Simulation summary

Task: estimate the r²SCAN, with independent particles result for NaAg2Zn3 (P6/mmm).
Answer: extinction coefficient k of the film at 365 nm 2.74 and optical constant n of the film at a wavelength of 365 nm 1.03

Q: What does DFT (PBEsol) give for Sc7Al3 (Immm)?
A: The heat of formation is -0.3 eV atom⁻¹.

Task: estimate the r²SCAN+U, with HSE06's ε∞ result for O₉SrV₄ (P4/n).
Answer: static dielectric constant ε_0 7

Task: estimate the r²SCAN0 result for SrAl4O7 (C2/c).
Answer: total magnetic moment per atom 0.0 μB/atom

Task: estimate the r²SCAN+rVV10 result for a (001)-oriented Cs₂CuO₂ surface (I4/mmm).
Answer: work function 2.4 eV

Q: What does HSEsol give for Ge₂O₆Ti (P4₂/mnm)?
A: The average volume per atom is 9 Å³ per atom.

Q: What does DFT (r2SCAN) give for skutterudite Ir₂Se₃Sn₃ (R-3)?
A: The total magnetic moment per atom is 0.0 μB/atom.

Task: estimate the a photodiode's simulation (drift-diffusion, with HSE06's gap and carriers and r²SCAN+rVV10's spectrum) result for InNaSe₂ (R-3m).
Answer: product of 3 dB bandwidth and QE 0.00 GHz and QE (λ = 980 nm) 0.00 %

Q: What does derived from AMSET without the carriers' screening of phonons (r²SCAN's bands fitted to HSE06's, with spin-orbit coupling), and from the phonons' Boltzmann equation (r²SCAN+rVV10) give for GeIn₂MgN₄ (I-42m)?
A: The p-type zT_max at 300 K using the computed κ_lat is 0.0040.

Task: estimate the HSE06 with independent particles, at long wavelengths result for GeO₄Ti (Cmmm) (wavelength: 589).
Answer: static refractive index (HSE06, independent-particle approximation) 2.13 and long-wavelength birefringence in the independent-particle approximation with HSE06 bands 0.147

Q: What does r²SCAN, from the Fermi surface give for GePdZr (Pnma)?
A: The average unscreened plasma frequency is 0.94 eV.

Q: What does DFT (r2SCAN) give for AuSZr₃ (Cmcm)?
A: The total magnetic moment per atom is 0.0 μB/atom.

Task: estimate the r²SCAN+U result for BaFeO₈S₂ (P-1).
Answer: bulk modulus B_0 42 GPa

Task: estimate the Meep, on r²SCAN result for fcc Co.
Answer: WGP extinction ratio at 193 nm 14.1 dB and optical transmission through the wire-grid polarizer (WGP) at 193 nm 25 %

Task: estimate the DD-r²SCANH with spin-orbit coupling result for ordered CdSe₀.₇₅S₀.₂₅ (Pmm2).
Answer: lowest direct band-to-band transition energy minus band gap in DD-r2SCANH 0.00 eV

Task: estimate the DFT (r2SCAN) result for Ba₂O₉Ta₅ (P4/mmm).
Answer: current spin polarisation (positive for majority spin) 0.00 %, ω_p,min over all directions 0.99 eV, highest Drude plasma frequency along any direction 3.83 eV, ρλ 31.3 10⁻¹⁶ Ω m², resistivity times electron mean free path along the axis where the product is smallest 21.6 10⁻¹⁶ Ω m² and worst-axis ρλ product 279.4 10⁻¹⁶ Ω m²